According to GGA-PBE, Li8TiGeO8 (space group Amm2) (remark: doubtful) has a harmonic average of the effective mass of holes over crystal directions of 2.402 m_0.

At the GGA-PBE level, Cs2Au2I3Cl3 (space group Fmm2) shows a harmonic average of the effective mass of holes over crystal directions of 0.194 m_0.

At the GGA-PBEsol level, Rb4Ca3CdCl12 (space group Im-3m) (ε_[001] = +1.5%, uniaxial) (remark: doubtful) shows a harmonic average of the effective mass of holes over crystal directions of 1.549 m_0.

According to LDA, Rb2Te (rubidium telluride) (space group P63/mmc) (4.5 GPa) has a harmonic average of the effective mass of holes over crystal directions of 0.357 m_0.

According to GGA-PBE, B4 magnesium oxide has a harmonic average of the effective mass of holes over crystal directions of 0.934 m_0.

At the AM05 level, CsCu2Br3 (space group Cmcm) shows a harmonic average of the effective mass of holes over crystal directions of 1.850 m_0.

At the GGA-PBEsol level, Na2CO3 (space group C2/m) (+3% biaxial strain in the (001) plane, other dimensions held) (remark: doubtful) shows a harmonic average of the effective mass of holes over crystal directions of 3.267 m_0.

According to r²SCAN, ordered In0.375Ga0.625N (space group Pm) has a harmonic average of the effective mass of holes over crystal directions of 0.346 m_0.

At the LDA level, KBiHf2O6 (space group I-42m) shows a harmonic average of the effective mass of holes over crystal directions of 1.502 m_0.

At the GGA-PBEsol level, ScInGa2O6 (space group R3) (remark: doubtful) shows a harmonic average of the effective mass of holes over crystal directions of 1.996 m_0.

According to PBE+D3(BJ), MgSb2O6 (magnesium antimonate) (space group Cmmm) (remark: doubtful) has a harmonic average of the effective mass of holes over crystal directions of 2.184 m_0.

At the rev-vdW-DF2 level, NbOCl3 (niobium oxytrichloride) (space group P42/mnm) shows a harmonic average of the effective mass of holes over crystal directions of 1.759 m_0.